When the B atom at the Mo/Ta coincidence interface with Mo(110) ∥ bcc Ta(110) (one solute per 0.63 nm² of interface, lattice-matched at 9:8 surface cells with a 19.5° twist, mismatch strain of 1.1% and 1.1% taken up by Ta) is calculated with DFT-PBEsol (remark: the same calculation in r2SCAN missed its lab check; an idealized interface, with no sites tried inside the Ta; an atom of the conductor has entered the other material), the change in ideal work of separation per segregant atom, Rice-Wang thermodynamic model, segregant on the Ta fracture surface (negative if embrittling) is -1.15 eV.
When NiAl (CsCl prototype), Σ3 (111)[1-10] symmetric tilt grain boundary, Cl on Ni site (area per solute atom of 0.57 nm²) is calculated with DFT-PBEsol (remark: not checked against measurements), the Rice-Wang change in work of separation per solute atom, solute at its most stable site on either fracture surface (negative if embrittling) is -4.15 eV.
We ran DFT-PBEsol on Cl at the Rh Σ3 (111)[1-10] symmetric tilt GB (fcc) (area per solute atom of 0.75 nm²) (remark: only its sign in r2SCAN was checked against measurements) and found that its Rice-Wang change in work of separation per solute atom, solute at its most stable site on either fracture surface (negative if embrittling) is -4.79 eV.
When Ti at the coincidence interface of Cu(111) with Ru(0001) (one solute atom per 0.72 nm², matched at 13:12 surface cells, rotated by 16.1°, Ru strained by -2.7% and -2.7%) is calculated with DFT-r2SCAN (remark: this method missed its lab check; an idealized interface, with no sites tried inside the Ru; the conductor would break within itself first), the change in ideal work of separation per segregant atom, Rice-Wang thermodynamic model, segregant on the Ru fracture surface (negative if embrittling) is 0.23 eV and the segregation-induced change in ideal work of fracture per unit area, solute ending up on the Ru fracture surface is 0.05 J/m2.
When Cl_Co substitutional defect at the coincidence-site interface of B20-type CoSi(001) and N-terminated TiN(111) (solute coverage 1 atom per 1.15 nm², 6:15 coincidence cell, 0° rotation, TiN strained 1.5% and -2.4%) is calculated with RPBE (remark: the same calculation in r2SCAN missed its lab check; an idealized interface, with no sites tried inside the TiN; the host has moments that may be an artifact; the interface was relaxed in a higher electronic state), the Rice-Wang change in work of separation per solute atom, solute on the CoSi fracture surface (negative if embrittling) is -3.27 eV.
We ran RPBE on the magnesium impurity at the asymmetric Σ9 CSL boundary on (111)/(-1-15), tilted about [1-10], in fcc Cu (area per solute atom of 1.00 nm²) (remark: only its sign in r2SCAN was checked against measurements) and found that its Rice-Wang change in work of separation per solute atom, solute at its most stable site on either fracture surface (negative if embrittling) is -0.12 eV.
We ran RPBE on B segregated at the Σ5 (210)[001] symmetric tilt grain boundary in bcc Mo (area per solute atom of 0.89 nm²) (remark: only its sign in r2SCAN was checked against measurements) and found that its Rice-Wang change in work of separation per solute atom, solute at its most stable site on either fracture surface (negative if embrittling) is 0.31 eV.
We ran DFT-PBEsol on W substituting for Cu at the Σ5 (310)[001] symmetric tilt grain boundary in θ-CuAl2 (one solute atom per 0.91 nm²) (remark: not checked against measurements) and found that its Rice-Wang change in work of separation per solute atom, solute at its most stable site on either fracture surface (negative if embrittling) is 0.08 eV.
When B interstitial at the (111) twin boundary in MnP-type NiSi (area per solute atom of 1.14 nm²) is calculated with RPBE (remark: not checked against measurements; the cut leaves faces that lie above the crystal's plain ones), the Rice-Wang change in work of separation per solute atom, solute at its most stable site on either fracture surface (negative if embrittling) is -0.39 eV.
When the Mo_Co substitutional defect at the Σ11 (113) symmetric [1-10]-tilt grain boundary in fluorite CoSi2 (area per solute atom of 0.94 nm²) is calculated with DFT-r2SCAN (remark: not checked against measurements; the fracture surfaces are metastable; the host has moments that may be an artifact), the Rice-Wang change in work of separation per solute atom, solute left in its as-cleaved position (negative if embrittling) is 0.30 eV, the change in ideal work of separation per area, solute remaining where cleavage leaves it is 0.05 J/m2 and the E_seg^FS (substitutional in bulk CoSi2 → as-cleaved surface site, negative = bound) is -1.45 eV.
We ran DFT-PBEsol on W at the Mo/TaN coincidence phase boundary, (110) plane of Mo against the N-terminated (0001) plane of WC-type TaN (solute coverage 1 atom per 1.05 nm², 15:14 coincidence cell, 0.4° rotation, TaN strained 1.4% and -0.7%) (remark: the same calculation in r2SCAN missed its lab check; an idealized interface, with no sites tried inside the TaN; the fracture surfaces are metastable) and found that its change in ideal work of separation per segregant atom, Rice-Wang thermodynamic model, segregant on the Mo fracture surface (negative if embrittling) is 0.02 eV.
When substitutional Si at the Al site of the Σ5 (310)[001] symmetric tilt grain boundary in CsCl-type RhAl (area per solute atom of 0.84 nm²) is calculated with DFT-r2SCAN (remark: not checked against measurements), the Rice-Wang change in work of separation per solute atom, solute at its most stable site on either fracture surface (negative if embrittling) is -0.44 eV, the change in ideal work of separation per area, solute in its most stable free-surface site on either side is -0.08 J/m2 and the E_seg^FS (substitutional in bulk RhAl → lowest-energy site on either fracture surface, negative = bound) is -1.00 eV.
We ran DFT-PBEsol on Cl substituting for Mo at the coincidence interface of tetragonal MoSi2(110) with Si-terminated 3C-SiC(111) (solute coverage 1 atom per 0.71 nm², 4:9 coincidence cell, 0.1° rotation, SiC strained -2% and -2.3%) (remark: the same calculation in r2SCAN missed its lab check; an idealized interface, with no sites tried inside the SiC) and found that its Rice-Wang change in work of separation per solute atom, solute on the MoSi2 fracture surface (negative if embrittling) is -2.70 eV.
When interstitial O at the coincidence interface of Si-terminated CoSi2(111) with two sheets of graphene (a single solute atom per 1.10 nm², 3:7 in-plane cell ratio, misoriented by 10.9°, graphene strained 0.1%/0.1%) is calculated with rev-vdW-DF2 (remark: the same calculation in r2SCAN missed its lab check; an idealized interface, with no sites tried inside the graphene), the Rice-Wang strengthening energy per solute atom (negative if embrittling) with the solute on the graphene fracture surface is 3.32 eV.
When S substituting for Ni at the coincidence interface of NiAl(110) with bcc Ta(110) (one solute per 0.70 nm² of interface, lattice-matched at 2:3 surface cells with a 0° twist, mismatch strain of 0.1% and 0.1% taken up by Ta) is calculated with DFT-r2SCAN (remark: this method missed its lab check; an idealized interface, with no sites tried inside the Ta; the conductor would break within itself first), the change in ideal work of separation per segregant atom, Rice-Wang thermodynamic model, segregant on the Ta fracture surface (negative if embrittling) is -2.75 eV and the segregation-induced change in ideal work of fracture per unit area, solute ending up on the Ta fracture surface is -0.63 J/m2.
We ran DFT-PBEsol on F segregated at the Σ5 (310)[001] symmetric tilt grain boundary in bcc W (area per solute atom of 0.79 nm²) (remark: only its sign in r2SCAN was checked against measurements) and found that its Rice-Wang change in work of separation per solute atom, solute left in its as-cleaved position (negative if embrittling) is -3.95 eV.
We ran DFT-PBEsol on the (103)[010] symmetric tilt GB of C11b WSi2 with an interstitial O solute (area per solute atom of 1.00 nm²) (remark: not checked against measurements) and found that its Rice-Wang change in work of separation per solute atom, solute at its most stable site on either fracture surface (negative if embrittling) is -3.28 eV.
We ran DFT-r2SCAN on F at the coincidence interface of Rh(111) with β-Si3N4(0001) (one solute atom per 1.56 nm², matched at 25:3 surface cells, rotated by 30°, Si3N4 strained by 2% and 2%) (remark: this method missed its lab check; an idealized interface, with no sites tried inside the Si3N4; the host has moments that may be an artifact; may not be fully relaxed) and found that its change in ideal work of separation per segregant atom, Rice-Wang thermodynamic model, segregant on the Rh fracture surface (negative if embrittling) is -0.47 eV and its segregation-induced change in ideal work of fracture per unit area, solute ending up on the Rh fracture surface is -0.05 J/m2.
When oxygen at the (10-11)[1-210] symmetric tilt grain boundary in hcp ruthenium (area per solute atom of 0.66 nm²) is calculated with DFT-r2SCAN (remark: only its sign was checked against measurements), the Rice-Wang change in work of separation per solute atom, solute at its most stable site on either fracture surface (negative if embrittling) is -3.39 eV and the change in ideal work of separation per area, solute in its most stable free-surface site on either side is -0.83 J/m2.
We ran DFT-PBEsol on Si at the Mo(110)/Ru(0001) coincidence interface (one solute per 1.05 nm² of interface, lattice-matched at 15:16 surface cells with a 24.7° twist, mismatch strain of 3% and 0.9% taken up by Ru) (remark: the same calculation in r2SCAN missed its lab check; an idealized interface, with no sites tried inside the Ru) and found that its change in ideal work of separation per segregant atom, Rice-Wang thermodynamic model, segregant on the Mo fracture surface (negative if embrittling) is -0.54 eV.
We ran DFT-PBEsol on Cl substituting for Co at the coincidence interface of Si-terminated CoSi2(111) with Ru(0001) (one solute per 0.86 nm² of interface, lattice-matched at 7:13 surface cells with a 5.2° twist, mismatch strain of 2% and 2% taken up by Ru) (remark: the same calculation in r2SCAN missed its lab check; an idealized interface, with no sites tried inside the Ru; the conductor would break within itself first) and found that its Rice-Wang change in work of separation per solute atom, solute on the CoSi2 fracture surface (negative if embrittling) is -2.67 eV.
When Cl at the coincidence interface of Cu(111) with Ta-terminated rock-salt TaN(111) (one solute atom per 0.72 nm², matched at 13:9 surface cells, rotated by 13.9°, TaN strained by -2.3% and -2.3%) is calculated with DFT-PBEsol (remark: the same calculation in r2SCAN missed its lab check; an idealized interface, with no sites tried inside the TaN; the partner has distorted; the conductor would break within itself first), the Rice-Wang change in work of separation per solute atom, solute on the TaN fracture surface (negative if embrittling) is -4.75 eV.
We ran DFT-r2SCAN on tetragonal WSi2(110)/TiN(111) CSL heterointerface (Ti-terminated TiN) with interstitial O (solute coverage 1 atom per 0.71 nm², 4:9 coincidence cell, 0.2° rotation, TiN strained 1.2% and 0.4%) (remark: this method missed its lab check; an idealized interface, with no sites tried inside the TiN; the conductor would break within itself first) and found that its Rice-Wang change in work of separation per solute atom, solute on the WSi2 fracture surface (negative if embrittling) is -0.85 eV and its solute effect on work of separation, ΔW_sep per unit area, solute on the WSi2 cleavage surface is -0.19 J/m2.
When Ga solute atom in the Σ9 (221)/[1-10] symmetric tilt GB of face-centred cubic Al (area per solute atom of 0.96 nm²) is calculated with DFT-r2SCAN (remark: only its sign was checked against measurements), the Rice-Wang change in work of separation per solute atom, solute at its most stable site on either fracture surface (negative if embrittling) is -0.20 eV and the change in ideal work of separation per area, solute in its most stable free-surface site on either side is -0.03 J/m2.
When Ta at the coincidence interface of Ru(0001) with β-Si3N4(0001) (solute coverage 1 atom per 1.58 nm², 25:3 coincidence cell, 30° rotation, Si3N4 strained 2.6% and 2.6%) is calculated with DFT-PBEsol (remark: the same calculation in r2SCAN missed its lab check; an idealized interface, with no sites tried inside the Si3N4; includes a transfer of charge that parted faces wouldn't have), the Rice-Wang change in work of separation per solute atom, solute on the Si3N4 fracture surface (negative if embrittling) is 1.96 eV.
We ran DFT-r2SCAN on Cl occupying Mo sites at the (211) twin boundary of C11b MoSi2 (area per solute atom of 0.85 nm²) (remark: not checked against measurements) and found that its Rice-Wang change in work of separation per solute atom, solute at its most stable site on either fracture surface (negative if embrittling) is -4.84 eV, its change in ideal work of separation per area, solute in its most stable free-surface site on either side is -0.91 J/m2 and its E_seg^FS (substitutional in bulk MoSi2 → lowest-energy site on either fracture surface, negative = bound) is -7.42 eV.
When Cu occupying a Sc site at the coincidence-site-lattice Σ3 (112)[1-10] symmetric tilt boundary in L1_2 Al3Sc (area per solute atom of 1.64 nm²) is calculated with DFT-r2SCAN (remark: not checked against measurements; the host has moments that may be an artifact; the cut leaves faces that lie above the crystal's plain ones), the Rice-Wang change in work of separation per solute atom, solute at its most stable site on either fracture surface (negative if embrittling) is -0.92 eV, the change in ideal work of separation per area, solute in its most stable free-surface site on either side is -0.09 J/m2 and the E_seg^FS (substitutional in bulk Al3Sc → lowest-energy site on either fracture surface, negative = bound) is -2.41 eV.
We ran RPBE on Mg substituting for Ru at the Σ3 (112)[1-10] symmetric tilt grain boundary in CsCl-type RuAl (one solute atom per 0.87 nm²) (remark: not checked against measurements) and found that its Rice-Wang change in work of separation per solute atom, solute at its most stable site on either fracture surface (negative if embrittling) is -1.71 eV.
When platinum at the coincidence interface joining Cu(111) to bcc Ta(110) (one solute per 0.78 nm² of interface, lattice-matched at 14:10 surface cells with a 10.2° twist, mismatch strain of 3.1% and -2.7% taken up by Ta) is calculated with DFT-r2SCAN (remark: this method missed its lab check; an idealized interface, with no sites tried inside the Ta; the conductor would break within itself first), the change in ideal work of separation per segregant atom, Rice-Wang thermodynamic model, segregant on the Cu fracture surface (negative if embrittling) is 0.55 eV and the segregation-induced change in ideal work of fracture per unit area, solute ending up on the Cu fracture surface is 0.11 J/m2.
When interstitial B in the coincidence interface between Ta-terminated WC-type TaN(0001) and Si-terminated CoSi2(111) (solute coverage 1 atom per 0.86 nm², 7:12 coincidence cell, 10.9° rotation, TaN strained -2.2% and -2.2%) is calculated with DFT-r2SCAN (remark: this method missed its lab check; an idealized interface, with no sites tried inside the TaN; the conductor would break within itself first), the Rice-Wang change in work of separation per solute atom, solute on the CoSi2 fracture surface (negative if embrittling) is 0.67 eV and the solute effect on work of separation, ΔW_sep per unit area, solute on the CoSi2 cleavage surface is 0.13 J/m2.
When N segregated to the coincidence interface between Rh(111) and TiN(001) (solute coverage 1 atom per 1.00 nm², 16:11 coincidence cell, 4.3° rotation, TiN strained 2.4% and -0.8%) is calculated with DFT-r2SCAN (remark: this method missed its lab check; an idealized interface, with no sites tried inside the TiN; the host has moments that may be an artifact), the Rice-Wang change in work of separation per solute atom, solute on the TiN fracture surface (negative if embrittling) is 0.18 eV and the solute effect on work of separation, ΔW_sep per unit area, solute on the TiN cleavage surface is 0.03 J/m2.
When Cl at the Mo(001)/TiN(001) coincidence interface (solute coverage 1 atom per 0.79 nm², 8:9 coincidence cell, 45° rotation, TiN strained -0.7% and -0.7%) is calculated with RPBE (remark: the same calculation in r2SCAN missed its lab check; an idealized interface, with no sites tried inside the TiN), the Rice-Wang change in work of separation per solute atom, solute on the TiN fracture surface (negative if embrittling) is -2.73 eV.